Calculations on Ge(100)-p(2×2) + 12.5 N/nm², adsorbed on the bare buckled-dimer surface (A = 1.28 nm² per surface cell) with rev-vdW-DF2//r²SCAN+rVV10 (remark: a rebuilt layer, which a real surface needn't reach; r2SCAN+rVV10 missed its lab check on level shifts) yield a change in vacuum level on surface modification, aligned to the potential in the slab interior of 0.16 eV. Calculations on a Pca2_1 Hf0.5Zr0.5O2 (001) slab in vacuum (5 cation layers) (bulk P_s along c, interleaved Hf and Zr atomic layers, nothing adsorbed, faces named from the direction of P_s as cut) with LDA on r²SCAN+rVV10 geometries (remark: not checked against measurements; the film left that phase as it relaxed, and what it became depends on the search) yield a surface excess energy per unit area relative to the parent crystal, averaged over both sides of 1.896 J m-2, an E_rel (reference: bulk monoclinic P21/c) of 669.7 meV per cation and an electron potential energy in vacuum outside the positive polar surface minus that outside the negative one of 0.04 eV. With r²SCAN+rVV10, we obtain for the etch step (*Ge)(*GeH)(*Si)SiH + HCl(g) → (*Ge)(*GeH)SiHCl + *SiH (HCl breaking the Si-Si back bond) on H/Si0.5Ge0.5(100)-(2×1) at a coverage of one H on each dimer atom (Si site with initial bond lengths Si–H 1.49 Å, Si–Si 2.36 Å, Si–Ge 2.40 and 2.45 Å, cleavage of the 2.36 Å bond, 1.22 nm² surface cell) (remark: one random arrangement of the alloy) a length of the newly formed Si–Cl bond in the product of 2.07 Å and a length of the newly formed Si–H bond in the product of 1.49 Å. With ωB97M-V//ωB97X-D3(BJ), we obtain for the gas-phase dissociation SiF(OMe)3⁺ → Si(OMe)3⁺ + F (remark: not checked against measurements) an energy of dissociation at 0 K of 3.05 eV. Calculations on Ta(cyclo[CCHCHCHCH]) adsorbed on Al-terminated Al3Ta(110) with RPBE//rev-vdW-DF2 (remark: the same calculation in rev-vdW-DF2 missed its lab check) yield a reaction energy of formation from solid tantalum, gaseous CH4 and gaseous H2 of 6.87 eV. Calculations on EtOH adsorbed on a free monolayer of MoS2 (coverage 0.72 per nm², intact) with r²SCAN+rVV10 (remark: not checked against measurements) yield an E_slab+ads − E_slab − E_ads,free of -0.29 eV. Calculations on an isolated pair of neutral Sc and Pt atoms (lowest electronic state found, spin-unrestricted) with scalar-relativistic ωB97M-V (remark: unlike r2SCAN's) yield a N↑ − N↓ at 0.45 Å separation of 3. With ωB97M-V//r²SCAN+rVV10, we obtain for N2H4 on bare tetragonal rutile TiO2(110) (intact molecule, surface coverage 0.87 nm^-2) (remark: depends on the slab's thickness) an E_slab+ads − E_slab − E_ads,free of -1.97 eV.